According to r²SCAN+rVV10, the (211) surface of YMoB4 [Pbam] has a semilocal electron affinity of 3.94 eV and a semilocal ionisation energy of 4.25 eV.

At the r²SCAN+rVV10 level, the (100) facet of OsSbS [P2$_1$/c, No. 14] shows a surface energy of 1.71 J/m2.

At the r2SCAN level, Hf$_3$BN$_2$ [Cmcm, No. 63] shows a shear modulus of 162 GPa and a Young's modulus of 399 GPa.

At the r²SCAN+rVV10 level, the (10$\bar{1}$7) facet of Na$_2$ICl [R$\bar{3}$m, No. 166] shows a surface energy of 0.29 J/m2.

According to r²SCAN+rVV10, Cu$_2$ZnSiTeSe$_3$ [P1, No. 1] has a formation energy of -0.40 eV/atom.

At the HSE06 level, MnGe$_2$Se$_4$ [C2/m, No. 12] shows a computed band gap of 1.21 eV.

At the HSE06 level, K$_2$PbBe$_2$F$_8$ [R$\bar{3}$m, No. 166] shows a computed band gap of 7.11 eV.

At the r²SCANh level, BiIn$_8$Ga$_{16}$Al$_7$O$_{48}$ [C2, No. 5] (remark: with spin-orbit coupling) shows an energy above competing phases of 61 meV/atom.

At the TASK level, Zr$_3$SnO$_8$ [P$\bar{4}$3m, No. 215] shows a computed excess of the least direct gap over the band gap in TASK of 0.05 eV.

At the r²SCAN+rVV10 level, the (10-14) surface of KDyO2 [R-3m] (atoms: as cut) (remark: 4f levels left out) shows a semilocal ionisation energy of 4.92 eV and a semilocal electron affinity of 0.49 eV.

According to HSE06, Sc2ZrTi2N6 [Cmcm] has a computed band gap of 0.33 eV.

At the r²SCAN+U+rVV10 level, AgVI$_3$ [C2/m, No. 12] (remark: the magnetic order is undecided) shows a largest atomic moment of 2.72 μB, a magnetisation of 0.00 T and a lead of parallel spins over the best other order of 0.0 meV per magnetic atom.

At the r2SCAN level, the (210) facet of HoPdSn [Pnma, No. 62] shows a work function of 3.66 eV.

At the PBEsol level, V$_3$SiN [Cmcm, No. 63] shows a computed band gap of 0.00 eV.

At the r2SCAN level, SrZn2As2 [Pnma] shows a shear modulus of 30 GPa and a Young's modulus of 77 GPa.

At the r2SCAN level, Zr(SO$_4$)$_2$ (zirconium sulfate) [Pnma, No. 62] shows a shear modulus of 41 GPa and a Young's modulus of 106 GPa.

At the r²SCAN+rVV10 level, the (0001) facet of CdI2-type zirconium diselenide shows a surface energy of 0.16 J/m2.

At the r²SCAN+U ΔSCF, scaled to measurement level, Y2Si4CN6 [P21/c] (site: Y1) shows an energy of Ce³⁺'s lowest 4f-5d absorption of 2.55 eV and an energy of Ce³⁺'s 5d-4f emission of 2.06 eV.

According to r²SCAN+rVV10, Y$_2$FeC$_2$ [Pnma, No. 62] has a largest atomic moment of 1.83 μB, a magnetisation of 0.10 T, a size of the spin polarisation at Fermi level of 8 % and a lead of parallel spins over the best other order of -68 meV per magnetic atom.

According to an optimally tuned hybrid (PBE-based), SnSeS [P21/c] has a tuned share of exact exchange at short range of 30.4 % and a spread of the Wannier function that it's tuned on of 2.34 Å².

According to r²SCAN+rVV10, the (001) facet of Tl$_3$PbBi [C2/m, No. 12] has a work function of 3.69 eV.

According to HSE06, Ti$_3$Sn$_2$O$_{10}$ [P$\bar{4}$2$_1$m, No. 113] has a computed band gap of 3.56 eV.

According to r2SCAN, ErCu4P2 [P42/mnm] has an elongation of the equilibrium shape of 1, a flatness of the equilibrium shape of 1.08, a mean surface energy of the equilibrium shape of 1.16 J/m², a formation energy of a 5 nm particle of -0.479 eV per atom, a sphericity of the equilibrium shape of 0.93 and a share of the equilibrium shape on {001} of 3.7 %.

At the r2SCAN level, MgSi$_{24}$O$_{48}$ [P1, No. 1] (spin polarization neglected) shows a formation energy of -2.94 eV/atom.